DFT results

We ran r²SCAN+rVV10 on LiGdAg8Hg14B8Se32 (P-4, #81) (remark: the magnetic order is undecided) and found that its maximum on-site magnetic moment is 7.00 μ_B, its volume magnetization μ0M is 0.05 T and its energy of the lowest non-ferromagnetic order relative to the ferromagnetic state is 0.0 meV per magnetic atom.
When MnTi3O8 (C2/m, #12) is calculated with r²SCAN+U (remark: the magnetic order is undecided), the maximum on-site magnetic moment is 2.66 μ_B, the volume magnetization μ0M is 0.23 T and the energy of the lowest non-ferromagnetic order relative to the ferromagnetic state is 0.0 meV per magnetic atom.
We ran DFT (r2SCAN) on MgMnIrSn (F-43m, #216) and found that its maximum on-site magnetic moment is 3.91 μ_B, its volume magnetization μ0M is 0.71 T, its modulus of the electron spin polarization P(EF) is 96 % and its energy of the lowest non-ferromagnetic order relative to the ferromagnetic state is 37.8 meV per magnetic atom.
When HgMnTeO6 (Pna21, #33) is calculated with DFT (r2SCAN), the maximum on-site magnetic moment is 2.45 μ_B, the volume magnetization μ0M is 0.00 T and the energy of the lowest non-ferromagnetic order relative to the ferromagnetic state is -3 meV per magnetic atom.
We ran r²SCAN+rVV10 on SrLaMgFeO6 (R3) and found that its maximum on-site magnetic moment is 2.34 μ_B, its volume magnetization μ0M is 0.00 T and its energy of the lowest non-ferromagnetic order relative to the ferromagnetic state is -15 meV per magnetic atom.
When La12ScPd11AgSn11 (Amm2, #38) is calculated with DFT (r2SCAN), the maximum on-site magnetic moment is 0.14 μ_B, the volume magnetization μ0M is 0.01 T and the modulus of the electron spin polarization P(EF) is 5 %.
We ran r²SCAN+U on VP2O7 (P-1, #2) (remark: the magnetic order is undecided) and found that its maximum on-site magnetic moment is 0.80 μ_B, its volume magnetization μ0M is 0.00 T and its energy of the lowest non-ferromagnetic order relative to the ferromagnetic state is 0.0 meV per magnetic atom.
We ran DFT (r2SCAN) on MnAl7Nb7WO32 (Pm) and found that its maximum on-site magnetic moment is 3.92 μ_B, its volume magnetization μ0M is 0.00 T and its energy of the lowest non-ferromagnetic order relative to the ferromagnetic state is -1 meV per magnetic atom.
We ran r²SCAN+rVV10 on Na2Pd5AlI2Cl2 (I4/mmm, #139) (remark: the magnetic order is undecided) and found that its maximum on-site magnetic moment is 0.22 μ_B, its volume magnetization μ0M is 0.05 T, its modulus of the electron spin polarization P(EF) is 72 % and its energy of the lowest non-ferromagnetic order relative to the ferromagnetic state is -0.1 meV per magnetic atom.
When ThMn7Pt24 (P4/mmm, #123) is calculated with DFT (r2SCAN) (remark: the magnetic order is undecided), the maximum on-site magnetic moment is 4.11 μ_B, the volume magnetization μ0M is 0.09 T, the modulus of the electron spin polarization P(EF) is 5 % and the energy of the lowest non-ferromagnetic order relative to the ferromagnetic state is -68 meV per magnetic atom.
We ran hybrid DFT (HSE06) on CuNb2O6 (P21/c, #14) and found that its maximum on-site magnetic moment is 0.77 μ_B, its volume magnetization μ0M is 0.00 T and its energy of the lowest non-ferromagnetic order relative to the ferromagnetic state is -2 meV per magnetic atom.
When VPt4Ag3 (R-3m, #166) is calculated with DFT (r2SCAN), the maximum on-site magnetic moment is 1.81 μ_B, the volume magnetization μ0M is 0.00 T, the modulus of the electron spin polarization P(EF) is 0.00 % and the energy of the lowest non-ferromagnetic order relative to the ferromagnetic state is -56 meV per magnetic atom.